Calculated properties

Formula & Space group & Case & Theory & Remark & Electron affinity [eV] & experimental value \\
\hline
K$_{2}$ClBr & R$\bar{3}$m, No. 166 & (11$\bar{2}$0) surface plane, 9.2 Å thick film & PBE+D4 & - & 1.7 & - \\
Sr$_{2}$ZrTiO$_{6}$ & I4/m, No. 87 & (100) surface plane, 5.6 Å thick film & DFT (PBE) & - & 1.8 & - \\
In2TeSe & R3m & sheet, 2 layers & PBE+D3 & doubtful & 4.7 & - \\
CuPt-ordered Ga$_{2}$PAs & - & (11$\bar{2}$0) surface plane, 7.8 Å thick film & SCAN & - & 4.1 & - \\
Al$_{5}$P$_{3}$As$_{2}$ & R3m, No. 160 & (11$\bar{2}$0) surface plane, 7.9 Å thick film & DFT (r2SCAN) & - & 4.3 & - \\
Bi$_{2}$Sb$_{2}$Se$_{3}$Te$_{3}$ & Cm, No. 8 & ultrathin sheet, 1L nanosheet & PBE+D3 & doubtful & 4.5 & - \\
GeSc$_{2}$Te$_{4}$ & I$\bar{4}$m2, No. 119 & (100) surface plane, 8.7 Å thick film & DFT (PBEsol) & - & 4.2 & - \\
monoclinic ZrO2 & P21/c & (010) surface, 7.8 Å film & DFT (PBE) & - & 1.0 & ZrO2 (phase not stated): electron affinity 2.07 eV \\